Calculated properties

When a surface Ti atom (bonded to 5 N, and to N of the adsorbate; 0.1 Å below the adsorbate-free surface's top heavy atom) beside intact adsorbed HNMe2 on clean TiN(100) slab (areal coverage of 0.86 per square nanometer) is calculated with r2SCAN+rVV10, the smallest bonded Ti–N distance is 2.09 Å, the largest bond length d(Ti–N) is 2.13 Å and the substrate–adsorbate bond distance d(Ti–N) is 2.34 Å.